Simulation summary

Task: estimate the DFT (r2SCAN) result for CaGa4O7 (Pmn21).
Answer: refractive indices for light polarised (along a) 1.759, refractive indices for light polarised (along b) 1.751 and refractive indices for light polarised (along c) 1.767

Q: What does DFT (r2SCAN) give for tetragonal AgCd2GaS4 (I-42m, #121)?
A: The refractive indices for light polarised (across c) is 2.420 and the refractive indices for light polarised (along c) is 2.386.

Task: estimate the DFT (r2SCAN) result for triclinic BaGa2SiSe6 (P1, #1).
Answer: refractive indices for light polarised (at θ = 52° from z and φ = −163° from x) 2.463, refractive indices for light polarised (at θ = 61° from z and φ = −47° from x) 2.468 and refractive indices for light polarised (at θ = 51° from z and φ = 69° from x) 2.554

Q: What does r2SCAN and r2SCAN+rVV10 give for hexagonal W3Se4S2 (P-6m2, #187)?
A: The refractive indices for light polarised (across c) is 3.705 and the refractive indices for light polarised (along c) is 2.302.